Simulation summary

When Rh in an interstitial position in sapphire (Al2O3) (charge +2, spin 1/2, about Ci symmetry, nucleus: Al with 6 O at 1.80 to 2.09 Å and 1 Rh at 2.27 Å, 2.27 Å from the atom with the most spin, mean of 2 alike) is calculated with r2SCAN on HSE06 geometries, the ²⁷Al C_Q is -3.36 MHz and the local spin population from Voronoi analysis is -0.004 electrons. We ran HSE06 hybrid DFT on a C–Zr defect pair (C_N–Zr_Al) in AlN (charge -1, spin 1/2, about Cs symmetry, nucleus: Al with 1 C at 1.91 Å and 3 N at 1.91 to 1.93 Å, 3.29 Å from the atom with the most spin) and found that its ²⁷Al C_Q is -9.34 MHz, its η is 0.18, its local spin population from Voronoi analysis is 0.010 electrons, its local s-channel spin population (PAW-sphere projection) is 0.003 electrons, its net p-electron spin within the atom's projector augmented-wave sphere is 0.004 electrons and its N_d↑ − N_d↓ in the atom's PAW sphere is 0.001 electrons.